DFT results

We ran r2SCAN+rVV10 on trigonal O₂Sn [No. 162] and found that its magnetic moment is 0.00 Bohr magnetons per atom.

We ran HSE06 on PaO(PO4) [C2/c] and found that its computed smallest direct gap is 5.02 eV.

When trigonal Br₃Cd₂ [No. 164] is calculated with r2SCAN+rVV10, the volumetric mass density is 5.23 g/cm^3, the formation energy ΔE_cp relative to the most competing phases is 29 meV/atom and the atomisation energy per atom is 2.32 eV per atom.

We ran PBEsol on zircon DyO₄V and found that its volumetric mass density is 5.86 g/cm^3.

We ran B3LYP-D3(BJ) on BMe2(SC(C)(C)C), 150 °C and found that its reaction energy E_rxn on the oxide substrate is -0.66 eV.

When tetragonal Ca₂RuSi [No. 129] is calculated with r2SCAN+rVV10, the mean atomic volume is 25.7 A^3/atom.

We ran PBE on a (100) slab of rocksalt SbSc and found that its work function Φ is 4.26 eV.

We ran r2SCAN+U on h-FeO₃Y [No. 194] and found that its magnetic moment is 0.00 Bohr magnetons per atom.

When H|Si4|CN at +1.5% strain with 17×10¹² holes per cm² is calculated with LDA (charged gate), the ΔE_g (Stark) is -45 meV, the gate voltage is -1.77 V and the capacitance-equivalent oxide thickness is 1.74 nm.

When Ge: the Ge(001) surface with 3 P and 3 H added, structure f4d453 is calculated with PBEsol, the energy referenced to the starting point is 0.56 eV.

We ran r2SCAN+rVV10 on a (211) slab of cubic Ba₃NPo [No. 221] and found that its work function Φ is 2.36 eV.

We ran r2SCAN on cubic Li₃S₄V [No. 215] and found that its electronic contribution to the dielectric constant from r2SCAN is 3.14.